{"formula": "Ti4PAsBiSb", "sg": "P2/m, no. 10", "xc": "r2SCAN", "wavenumber of the lowest-lying optical phonon at the Brillouin zone centre (negative if imaginary) [1/cm]": 67.24}
{"formula": "KTl2TaO4", "sg": "Cm, no. 8", "xc": "PBEsol", "wavenumber of the lowest-lying optical phonon at the Brillouin zone centre (negative if imaginary) [1/cm]": 22.46, "average high-frequency dielectric constant": 4.181, "n_avg (long-wavelength limit, mean over directions)": 2.045}
{"formula": "MgSc2InN", "sg": "P4/mmm, no. 123", "xc": "HSE06", "wavenumber of the lowest-lying optical phonon at the Brillouin zone centre (negative if imaginary) [1/cm]": 152.8}
{"formula": "LaRh2Pd4", "sg": "I4/mmm, no. 139", "xc": "PBEsol", "wavenumber of the lowest-lying optical phonon at the Brillouin zone centre (negative if imaginary) [1/cm]": 90.55, "phonon-limited basal-plane resistivity at 300 K [μΩ-cm]": 19.46, "phonon-induced electrical resistivity in the c direction at 300 K [μΩ-cm]": 14.20, "electron-phonon coupling constant λ": 0.380, "conduction-electron mean free path at 300 K [nm]": 5.642}
{"formula": "BaNiZnAs2", "sg": "I-4m2, no. 119", "xc": "PBEsol", "wavenumber of the lowest-lying optical phonon at the Brillouin zone centre (negative if imaginary) [1/cm]": 38.94, "phonon-limited basal-plane resistivity at 300 K [μΩ-cm]": 47.92, "phonon-induced electrical resistivity in the c direction at 300 K [μΩ-cm]": 99.88, "electron-phonon coupling constant λ": 0.844, "conduction-electron mean free path at 300 K [nm]": 2.804}
{"formula": "PdS2Cl6", "sg": "P-1, no. 2", "xc": "HSE06+D3", "wavenumber of the lowest-lying optical phonon at the Brillouin zone centre (negative if imaginary) [1/cm]": 49.17}
{"formula": "TiMo2VSi4", "sg": "Pmm2, no. 25", "xc": "PET-MAD-S 1.6 (machine-learned potential)", "wavenumber of the lowest-lying optical phonon at the Brillouin zone centre (negative if imaginary) [1/cm]": 142.1}
{"formula": "Sr4GeS5", "sg": "I4", "case": "at 1 GPa", "xc": "PBEsol", "wavenumber of the lowest-lying optical phonon at the Brillouin zone centre (negative if imaginary) [1/cm]": 48.56}
{"formula": "C54 TiGe2", "sg": "Fddd", "case": "-1% biaxial strain in the (100) plane", "xc": "PET-OMat-S (machine-learned potential)", "wavenumber of the lowest-lying optical phonon at the Brillouin zone centre (negative if imaginary) [1/cm]": 93.49}
{"formula": "Sr2SCl2", "sg": "R-3m, no. 166", "xc": "r2SCAN+D3(BJ)", "wavenumber of the lowest-lying optical phonon at the Brillouin zone centre (negative if imaginary) [1/cm]": 70.74}
{"formula": "SrCaIr2Fe2Si4", "sg": "C222, no. 21", "case": "on the lattice of SrCaIr2Fe2Ge4", "xc": "PET-OMat-S (machine-learned potential)", "wavenumber of the lowest-lying optical phonon at the Brillouin zone centre (negative if imaginary) [1/cm]": 99.30}
{"formula": "TaVCo6", "sg": "Cmmm, no. 65", "xc": "PBEsol", "wavenumber of the lowest-lying optical phonon at the Brillouin zone centre (negative if imaginary) [1/cm]": 106.0}